Simulation summary

When Cs4Bi2O5 in Cm is calculated with r2SCAN meta-GGA, the formation energy from the elements is -1.48 eV per atom.
When a two-dimensional crystal of InGa3Se3S in Pm (2 layers) is calculated with TASK (remark: doubtful), the valence band maximum below the vacuum level is 5.98 eV.
We ran rVV10 on the MgPbSe2 (100) surface in C2/m (16.2 Å film) and found that its electron affinity χ is 3.74 eV.
When AlGa3P2Sb2 in Pm is calculated with r2SCAN meta-GGA, the S-wave velocity of the polycrystalline material is 3.020 km/s and the θ_D from the mean sound velocity is 344.5 K.
We ran MACE-MPA-0+D3(BJ) (machine-learned potential) on a neutral Mg vacancy in K2MgSnTe4 in I-42m (32-atom cell, from the pure elements) and found that its formation energy E_f is 2.76 eV.
When an antimony-for-tellurium substitution (site 2 of 4) in Hg8SeTe7 in P-42m (1 in 14) is calculated with r2SCAN meta-GGA, the substitutional energy is 0.90 eV.
When the PdPtGe (100) surface in P4/nmm (5.7 Å film) is calculated with r2SCAN meta-GGA, the E_surf is 1.38 J/m2.
When Al3B2As5 in Cm is calculated with r2SCAN meta-GGA, the unit-cell parameter a is 6.591 Å, the lattice parameter b is 18.71 Å and the unit-cell edge length c is 3.724 Å.
We ran DFT-LDA on a two-dimensional crystal of Ga2TeSe in P3m1 (3 layers) (remark: doubtful) and found that its electron affinity χ is 3.95 eV.
We ran HSE06 hybrid DFT on the (100) surface of SnGe3 in C2 (10.4 Å film, hydrogen-capped) (remark: doubtful: it includes the strain energy of another functional's geometry) and found that its surface energy referenced to the bulk and molecular H2 is 0.323 J/m2.
We ran DFT-LDA on a bismuth-for-antimony substitution (5-fold site) in Ba2ScPd4Sb3 in P-4m2 (16.7% Bi) and found that its average DOS within approximately ±0.4 eV of the Fermi level is 0.572 states/eV per atom.
We ran DFT (PBEsol) on Mn3B2 in P4/mbm (remark: without LO-TO splitting) and found that its highest-frequency Γ mode without LO–TO splitting is 748 cm^-1.
We ran DFT-LDA on a (10-10) film of Ca3IrAl3Si2 (about 12 Å thick (on the ordered crystal's own axes), with Ba for the outermost Ca) and found that its vacuum work function is 2.43 eV.
When YRhBC in P4/nmm is calculated with r2SCAN+rVV10, the average DOS within approximately ±0.4 eV of the Fermi level is 0.425 states/eV per atom.
We ran DFT-LDA on TiWNi2Si2 in P21/m and found that its average DOS within approximately ±0.4 eV of the Fermi level is 0.630 states/eV per atom.
We ran r2SCAN meta-GGA on a neutral Au-on-Ta antisite in TaAu4 in C2/m (30-atom cell) and found that its mean radial shift ⟨Δr⟩ of the defect's first neighbours (negative if inward) is 0.043 Å and its maximum host-atom displacement is 0.097 Å.